- trigonal InAl₅As₆ [No. 156]: MS2 electron effective mass 0.33 m_e
- CaSrTi2O6 [P4/mmm]: DFT-PBE electron effective mass 0.54 m_e
- tetragonal Cs₃Rb₂Br₂I₃ [No. 139], uniaxial strain ε = +2.4% along [001]: DFT-PBE electron effective mass 0.35 m_e
- monoclinic GeSi₂O₆ [No. 5], [001] axis strained by +1.6%, remaining dimensions unchanged: DFT (LDA) electron effective mass 0.60 m_e